Computed values

With r2SCAN, we obtain for tetragonal InAg4Ba5 (P4/mmm, No. 123) a per-atom electron population of the occupied In(5p) states of 2.8 and an In 5p-band center vs. EF (occupied states) of -0.91 eV. With r2SCAN+rVV10, we obtain for cubic PdLaSb (F-43m, No. 216) a per-atom electron population of the occupied Sb(5s) states of 1.5, a centroid of the occupied Sb 5s PDOS (E_VBM = 0) of -9.31 eV, a per-atom electron population of the occupied Sb(5p) states of 3.7 and a centroid of the occupied Sb 5p PDOS (E_VBM = 0) of -2.44 eV. Calculations on cubic CuLi2Sb (F-43m, No. 216) with r2SCAN yield a per-atom electron population of the occupied Cu(3d) states of 9.8, a centroid of the occupied Cu 3d PDOS (E_VBM = 0) of -3.58 eV, a per-atom electron population of the occupied Sb(5s) states of 1.6, a centroid of the occupied Sb 5s PDOS (E_VBM = 0) of -10.46 eV, a per-atom electron population of the occupied Sb(5p) states of 4.6 and a centroid of the occupied Sb 5p PDOS (E_VBM = 0) of -3.70 eV. With r2SCAN+rVV10, we obtain for TeBrO3F5 (P21/c) a per-atom electron population of the occupied Te(5s) states of 0.7, a centroid of the occupied Te 5s PDOS (E_VBM = 0) of -9.94 eV, a per-atom electron population of the occupied Te(5p) states of 1.0, a centroid of the occupied Te 5p PDOS (E_VBM = 0) of -5.96 eV, a per-atom electron population of the occupied Br(4p) states of 2.5 and a centroid of the occupied Br 4p PDOS (E_VBM = 0) of -5.43 eV. With r2SCAN+rVV10, we obtain for monoclinic ScBr2Cl (C2/m, No. 12) a per-atom electron population of the occupied Sc(3d) states of 1.5, a per-atom electron population of the occupied Br(4p) states of 5.4, a centroid of the occupied Br 4p PDOS (E_VBM = 0) of -1.52 eV, a per-atom electron population of the occupied Cl(3p) states of 5.4 and a centroid of the occupied Cl 3p PDOS (E_VBM = 0) of -2.29 eV. With r2SCAN+rVV10, we obtain for orthorhombic RhSrBaAs (Amm2, No. 38) a per-atom electron population of the occupied Ba(5p) states of 5.9, a Ba 5p-band center vs. EF (occupied states) of -13.94 eV, a per-atom electron population of the occupied Rh(4d) states of 8.9, a Rh 4d-band center vs. EF (occupied states) of -1.95 eV, a per-atom electron population of the occupied As(4s) states of 1.7 and an As 4s-band center vs. EF (occupied states) of -10.82 eV. Calculations on hexagonal cadmium(II) oxide (CdO) (P63mc, No. 186) with r2SCAN yield a per-atom electron population of the occupied Cd(4d) states of 9.9, a centroid of the occupied Cd 4d PDOS (E_VBM = 0) of -6.51 eV, a per-atom electron population of the occupied O(2p) states of 5.3 and a centroid of the occupied O 2p PDOS (E_VBM = 0) of -1.97 eV. With r2SCAN+rVV10, we obtain for C5H5Br3GaN (P21/c) a per-atom electron population of the occupied Ga(4p) states of 1.0, a centroid of the occupied Ga 4p PDOS (E_VBM = 0) of -2.31 eV, a per-atom electron population of the occupied C(2p) states of 2.8, a centroid of the occupied C 2p PDOS (E_VBM = 0) of -4.42 eV, a per-atom electron population of the occupied Br(4p) states of 5.4 and a centroid of the occupied Br 4p PDOS (E_VBM = 0) of -0.93 eV. With r2SCAN+rVV10, we obtain for monoclinic Pu2PbTl3S6 (C2/m, No. 12) a per-atom electron population of the occupied Tl(6s) states of 1.9, a Tl 6s-band center vs. EF (occupied states) of -4.74 eV, a per-atom electron population of the occupied Tl(6p) states of 0.9, a per-atom electron population of the occupied Pb(6s) states of 1.9, a Pb 6s-band center vs. EF (occupied states) of -7.06 eV and a per-atom electron population of the occupied Pb(6p) states of 1.4. Calculations on K2AcNpO6 (P21/c) with r2SCAN yield a per-atom electron population of the occupied Np(6d) states of 1.8, a centroid of the occupied Np 6d PDOS (E_VBM = 0) of -3.01 eV, a per-atom electron population of the occupied Np(5f) states of 3.5, a centroid of the occupied Np 5f PDOS (E_VBM = 0) of -1.97 eV, a per-atom electron population of the occupied O(2p) states of 4.6 and a centroid of the occupied O 2p PDOS (E_VBM = 0) of -1.80 eV. With r2SCAN, we obtain for Ca2Rh2Cd (Immm) a per-atom electron population of the occupied Rh(4d) states of 8.9, a Rh 4d-band center vs. EF (occupied states) of -1.70 eV, a per-atom electron population of the occupied Cd(4d) states of 10 and a Cd 4d-band center vs. EF (occupied states) of -8.75 eV. Calculations on hexagonal Sn2Rh3La (P6mm, No. 183) with r2SCAN yield a per-atom electron population of the occupied Sn(5s) states of 1.3, a Sn 5s-band center vs. EF (occupied states) of -8.26 eV, a per-atom electron population of the occupied Sn(5p) states of 2.6 and a Sn 5p-band center vs. EF (occupied states) of -3.55 eV. Calculations on tetragonal Ga2AuCuY (P4/nmm, No. 129) with r2SCAN yield a per-atom electron population of the occupied Ga(4s) states of 1.2, a Ga 4s-band center vs. EF (occupied states) of -6.79 eV, a per-atom electron population of the occupied Ga(4p) states of 2.5 and a Ga 4p-band center vs. EF (occupied states) of -3.10 eV. With r2SCAN+U, we obtain for tetragonal MnRa2Si2O7 (P-421m, No. 113) a per-atom electron population of the occupied Mn(3d) states of 5.2, a centroid of the occupied Mn 3d PDOS (E_VBM = 0) of -2.15 eV, a per-atom electron population of the occupied Si(3p) states of 0.9, a centroid of the occupied Si 3p PDOS (E_VBM = 0) of -4.80 eV, a per-atom electron population of the occupied O(2p) states of 5.3 and a centroid of the occupied O 2p PDOS (E_VBM = 0) of -3.23 eV. Calculations on rhombohedral Bi6In8Sr (R-3, No. 148) with r2SCAN+rVV10 yield a per-atom electron population of the occupied In(5s) states of 1.5, an In 5s-band center vs. EF (occupied states) of -4.72 eV, a per-atom electron population of the occupied In(5p) states of 1.6, a per-atom electron population of the occupied Bi(6s) states of 1.7, a Bi 6s-band center vs. EF (occupied states) of -10.97 eV and a per-atom electron population of the occupied Bi(6p) states of 3.4. With r2SCAN, we obtain for orthorhombic MgSr4Si2N6 (Fddd, No. 70) a per-atom electron population of the occupied Si(3p) states of 1.1, a centroid of the occupied Si 3p PDOS (E_VBM = 0) of -3.76 eV, a per-atom electron population of the occupied N(2p) states of 4.7 and a centroid of the occupied N 2p PDOS (E_VBM = 0) of -2.07 eV.